Simulation summary

Calculations on [MoOCl$_{2}$(OH)(H$_{2}$O)$_{2}$](aq) (distorted O$_{h}$, 2S+1 = 2) with ωB97M-V/SMD//B3LYP-D4 with no outer waters yield a smallest WBI between Mo and a bonded Cl atom of 0.59, a maximum Mo–Cl bond order (Wiberg) of 0.70, a molybdenum–oxo Wiberg bond order (WBO) of 1.98, a Wiberg bond index (WBI) between Mo and the hydroxo ligand of 0.76, a lowest Mo–OH2 Wiberg bond index of 0.18 and a largest Mo–O(water) Wiberg bond index of 0.30.

With ωB97M-V/SMD//B3LYP-D4 with no outer waters, we obtain for [MoCl$_{6}$]²⁻ dissolved in water (geometry: octahedral, multiplicity: 3) (remark: a species may have a lower form) a smallest WBI between Mo and a bonded Cl atom of 0.63 and a maximum Mo–Cl bond order (Wiberg) of 0.64.

Calculations on [MoO$_{2}$Cl$_{2}$(OH)(H$_{2}$O)]⁻ dissolved in water (singlet state, distorted octahedral geometry) with ωB97M-V/SMD//B3LYP-D4 with no outer waters yield a smallest WBI between Mo and a bonded Cl atom of 0.37, a maximum Mo–Cl bond order (Wiberg) of 0.57, a minimum Wiberg index of the Mo=O bonds of 1.74, a largest Mo=O Wiberg bond index of 1.75, a Wiberg bond index (WBI) between Mo and the hydroxo ligand of 0.75 and a Wiberg bond index (WBI) of the Mo–water bond of 0.15.